Simulation summary

| formula | case | theory | Wiberg bond order from Hg to ammonia |
|---|---|---|---|
| aqueous [Hg(NH3)4]²⁺ ion | tetrahedral, singlet | ωB97M-V/SMD//B3LYP-D4 with no outer waters | 0.21 |